Task: estimate the r²SCAN+rVV10 result for HN(CH3)2 on the bare (100) surface of TiC (intact molecule, surface coverage 0.82 nm^-2) (remark: this method missed its lab check).
Answer: ΔE_ads (negative means binding) -1.15 eV

Task: estimate the rev-vdW-DF2 result for AlF3 adsorbate on D0₂₃-type ZrAl3(110), Al termination (remark: this method missed its lab check).
Answer: binding energy to the surface (negative if bound) -2.29 eV and ΔE_f (vs. Al(s), HF(g), H2(g)) -6.01 eV

Task: estimate the r²SCAN+rVV10 result for SiH2Cl2 adsorbate on a clean GaSb(110) substrate (intact molecule, surface coverage 0.63 nm^-2) (remark: this method missed its lab check; at best metastable, as a reacted form is lower in r2SCAN+rVV10).
Answer: ΔE_ads (negative means binding) -0.46 eV

Q: What does RPBE//rev-vdW-DF2 give for CH3C(CH3)NH on the mixed hafnium/nitrogen-terminated HfN (100) surface (remark: the same calculation in rev-vdW-DF2 missed its lab check)?
A: The binding energy to the surface (negative if bound) is -0.85 eV and the E_form (ref. CH4(g), NH3(g), H2(g)) is 2.63 eV.

Q: What does RPBE//rev-vdW-DF2 give for MoF6 adsorbed on O-precovered Mo(110) with 10.7 O atoms per nm² (1.12 nm² of surface per periodic cell) (remark: the same calculation in rev-vdW-DF2 missed its lab check on clean surfaces; the layer rearranges into a higher form than its reference, and a lower one may exist; an adsorbed state may be short-lived; the layer has a lower arrangement that the search missed)?
A: The binding energy to the surface (negative if bound) is -0.18 eV and the adsorption energy penalty vs. the clean surface (positive = weaker binding) is 1.28 eV.

Task: estimate the RPBE-D3//r²SCAN+rVV10 result for O3 on H-covered GaN(0001) where H occupies 3/4 of the top-layer Ga atoms (intact molecule, surface coverage 0.95 nm^-2) (remark: not checked against measurements; the gap nearly closes, so it's sensitive to the cell and method; the slab has an unscreened polarization field; at best metastable, as a reacted form is lower in r2SCAN+rVV10; a bond of the surface opens).
Answer: ΔE_ads (negative means binding) -1.11 eV

Task: estimate the optB88-vdW//rev-vdW-DF2 result for Al(Me-amd)I2 adsorbed on Al-terminated NiAl(100) (Me-amd: N,N'-dimethylacetamidinate) (remark: the same calculation in rev-vdW-DF2 missed its lab check; a bond is so stretched that an adsorbate may be little more than its pieces).
Answer: binding energy to the surface (negative if bound) -3.82 eV and formation energy referenced to solid Al and gas-phase CH4, NH3, HI and H2 -2.95 eV

Q: What does rev-vdW-DF2 give for SiMe4 adsorbed on bare TiN(111), ending in Ti (coverage 1.08 per nm², intact) (remark: the same calculation in r2SCAN+rVV10 missed its lab check; at best metastable, as a reacted form is lower in r2SCAN+rVV10)?
A: The ΔE_ads (negative means binding) is -0.73 eV.

Task: estimate the RPBE-D3//r²SCAN+rVV10 result for adsorbed H2O2 on the hydroxylated (001) surface of monoclinic HfO2, with 7.6 bridging OH groups per nm² (intact molecule, surface coverage 0.95 nm^-2) (remark: not checked against measurements).
Answer: ΔE_ads (negative means binding) -0.92 eV

Q: What does RPBE//rev-vdW-DF2 give for SiH2I2 adsorbed on the Si-terminated TaSi2(10-12) surface precovered with 11.8 Si atoms/nm² (1.53 nm² of surface per periodic cell) (remark: the same calculation in rev-vdW-DF2 missed its lab check on clean surfaces)?
A: The binding energy to the surface (negative if bound) is 0.30 eV.

Q: What does RPBE//rev-vdW-DF2 give for SiH3N(CH3)2 on Si-terminated tetragonal MoSi2(112) with 6.5 preadsorbed Br atoms per nm² (1.24 nm² of surface per periodic cell) (remark: the same calculation in rev-vdW-DF2 missed its lab check on clean surfaces; the surface itself rearranges; the layer rearranges into a higher form than its reference, and a lower one may exist; the layer has a lower arrangement that the search missed)?
A: The binding energy to the surface (negative if bound) is 1.62 eV and the adsorption energy penalty vs. the clean surface (positive = weaker binding) is 1.84 eV.

Task: estimate the rev-vdW-DF2//r²SCAN+rVV10 result for ZnEt2 adsorbed on 4H-SiC(000-1), with one H on each top C atom (intact molecule, surface coverage 1.02 nm^-2) (remark: not checked against measurements).
Answer: ΔE_ads (negative means binding) -0.45 eV

Task: estimate the optB88-vdW//rev-vdW-DF2 result for TaF4 on Al3Ta(110) with Al termination and an I precoverage of 2.9 per nm² (1.4 nm² of surface per periodic cell) (remark: the same calculation in rev-vdW-DF2 missed its lab check on clean surfaces).
Answer: binding energy to the surface (negative if bound) -3.21 eV and adsorption energy penalty vs. the clean surface (positive = weaker binding) -0.06 eV

Q: What does HSE06-D3//r²SCAN+rVV10 give for MeOH adsorbed on fluorinated bixbyite Y2O3(111), with 9.3 F per nm² (intact molecule, surface coverage 0.52 nm^-2) (remark: not checked against measurements; one of several forms of this termination)?
A: The ΔE_ads (negative means binding) is -0.90 eV.

Q: What does optB88-vdW//rev-vdW-DF2 give for CH3CH(CH3)OH on the Ru(0001) surface at a cod precoverage of 1.3 molecules nm⁻² (1.59 nm² cell, cod: 1,5-cyclooctadiene) (remark: the same calculation in rev-vdW-DF2 missed its lab check on clean surfaces)?
A: The binding energy to the surface (negative if bound) is -0.80 eV.

Q: What does r²SCAN+rVV10//rev-vdW-DF2 give for H2O2 adsorbed on the Rh(111) surface precovered with 9.9 × 10^14 CO/cm² (1.01 nm² of surface per periodic cell) (remark: the same calculation in rev-vdW-DF2 missed its lab check on clean surfaces; the slab's lower magnetic state isn't used)?
A: The binding energy to the surface (negative if bound) is -0.96 eV.

Q: What does ωB97M-V//r²SCAN+rVV10 give for CoCp(CO)2 adsorbed on hydroxylated bixbyite In2O3(111), with 3.4 bridging OH per nm² (intact molecule, surface coverage 0.56 nm^-2) (remark: not checked against measurements; a bond of the surface opens)?
A: The ΔE_ads (negative means binding) is -0.98 eV.

Task: estimate the r²SCAN+rVV10//rev-vdW-DF2 result for AlH3(N(CH3)3) adsorbed on Al/Cu-terminated η2-CuAl(001) (axes b < c < a) (remark: the same calculation in rev-vdW-DF2 missed its lab check).
Answer: binding energy to the surface (negative if bound) -2.48 eV and formation energy w.r.t. Al(s) + CH4(g) + NH3(g) + H2(g) 0.45 eV

Task: estimate the rev-vdW-DF2 result for WOF3 on Si-terminated tetragonal WSi2(112) with 12.1 preadsorbed O atoms per nm² (1.24 nm² of surface per periodic cell) (remark: this method missed its lab check on clean surfaces; the surface itself rearranges; the layer rearranges into a higher form than its reference, and a lower one may exist; may include a further rebuilding of the surface).
Answer: binding energy to the surface (negative if bound) -1.74 eV

Task: estimate the RPBE-D3//r²SCAN+rVV10 result for Ti(OiPr)4 adsorbed on Ge(100)-(2×1), with one Cl on each dimer atom (intact molecule, surface coverage 0.39 nm^-2) (remark: not checked against measurements).
Answer: ΔE_ads (negative means binding) -0.67 eV

Q: What does optB88-vdW//rev-vdW-DF2 give for Ir(hfac)(CO)2 adsorbed on Ir(211) precovered with 2.2 Si per nm² (1.82 nm² cell, hfac: hexafluoroacetylacetonate) (remark: the same calculation in rev-vdW-DF2 missed its lab check on clean surfaces)?
A: The binding energy to the surface (negative if bound) is -3.41 eV.

Q: What does r²SCAN+rVV10//rev-vdW-DF2 give for adsorbed Si2H6 on CoSi(100) (mixed Co/Si termination, PF3 precoverage 4.3 nm⁻²) (1.17 nm² of surface per periodic cell) (remark: the same calculation in rev-vdW-DF2 missed its lab check on clean surfaces; the slab's lower magnetic state isn't used)?
A: The binding energy to the surface (negative if bound) is -1.30 eV.

Q: What does r²SCAN+rVV10//rev-vdW-DF2 give for SiH4 on Mo3Si(110) with Si termination and an Cl precoverage of 8.9 per nm² (1.35 nm² of surface per periodic cell) (remark: the same calculation in rev-vdW-DF2 missed its lab check on clean surfaces)?
A: The binding energy to the surface (negative if bound) is -0.25 eV.

Q: What does optB88-vdW//rev-vdW-DF2 give for adsorbed AlCl3 on Al3Sc(111) (mixed Al/Sc termination, N(CH3)2 precoverage 4.3 nm⁻²) (1.16 nm² of surface per periodic cell) (remark: the same calculation in rev-vdW-DF2 missed its lab check on clean surfaces; the layer rearranges into a higher form than its reference, and a lower one may exist)?
A: The binding energy to the surface (negative if bound) is -1.43 eV.